Simulation summary

β-Si3N4 (P63/m), B at the Si position (B_Si), charge 0, spin 1/2, about Cs symmetry, nucleus: N with 1 B at 1.74 Å and 2 Si at 1.81 Å, with the most spin / DD-PBE0 on HSE06 geometries / isotropic hyperfine parameter A_iso of ¹⁴N: 31.1 MHz / b(¹⁴N) in A∥ = a + 2b: 36.8 MHz / e²Qq/h (¹⁴N): 3.39 MHz / Voronoi spin population of the atom: 0.743 electrons
wurtzite GaN (P63mc), vacancy of Ga next to a vacancy of N, charge -1, spin 1/2, about C1 symmetry, nucleus: N with 3 Ga at 1.92 to 1.93 Å, with the most spin / r2SCAN on HSE06 geometries (remark: in a test radical the isotropic part was over 25% off the all-electron value) / isotropic hyperfine parameter A_iso of ¹⁴N: 59.1 MHz / b(¹⁴N) in A∥ = a + 2b: 36.1 MHz